Computed values

(110) TaWGe2Si2 surface (P4/mmm, tetragonal), 11.6 Å thick layer
functional: HSE12s+SOC
vacuum work function: 4.40 eV

(100) CuAl11 surface (C2/m, monoclinic), 21.7 Å thick layer
functional: N12
vacuum work function: 3.89 eV

(101) Ti3MoRu2 surface (P4/mmm, tetragonal), 11.6 Å thick layer
functional: HSE06
vacuum work function: 3.74 eV

(100) BaMn2C2 surface (I4/mmm, tetragonal), 8.9 Å thick layer
functional: PBEsol
vacuum work function: 3.28 eV

Y4ZnAl, (101) film, about 10 Å thick, with lutetium in place of the outermost yttrium
functional: r2SCAN
vacuum work function: 3.10 eV

(001) Zr2NiCu surface (P2_1/m, monoclinic), 11.9 Å thick layer
functional: HSE06
vacuum work function: 2.91 eV

(100) LaAg2Al2 surface (P4/nmm, tetragonal), 11.0 Å thick layer
functional: HSE06
vacuum work function: 3.74 eV

indium bismuthide (InBi) (P4/nmm, tetragonal), (101) slab, 3.5 Å thick layer
functional: vdW-DF3-opt1
vacuum work function: 4.38 eV

(001) IrRh2 surface (I4_1/amd, tetragonal), 22.8 Å thick layer
functional: optB88-vdW
vacuum work function: 5.24 eV

Mg6Sn5Bi (Immm), (001) surface, 14.5 Å film
functional: LDA
remark: doubtful: the cells may differ in a second way, such as a distortion that only some of them made, so their differences needn't come from the stated change
vacuum work function: 4.03 eV

niobium tetrafluoride (NbF4) (I4/mmm, tetragonal), sheet, 2L
functional: HSE06+D3(BJ)
vacuum work function: 5.61 eV

(10-10) Hf2Ni4ZnIn surface (P-3m1, trigonal), 3.6 Å thick layer
functional: optPBE-vdW
vacuum work function: 4.01 eV

La3Y2Au3, (001) film, about 11 Å thick (on the ordered crystal's own axes)
functional: HSE06
vacuum work function: 2.94 eV

(100) MnAg3Se4 surface (I-42m, tetragonal), 8.8 Å thick layer
functional: r2SCAN
vacuum work function: 5.65 eV

(111) L12-ordered AgCu3 surface, 4.3 Å thick layer
functional: rev-vdW-DF2
remark: doubtful
vacuum work function: 4.91 eV

(010) ScTiGe4 surface (Amm2, orthorhombic), 5.6 Å thick layer
functional: PBEsol
vacuum work function: 4.32 eV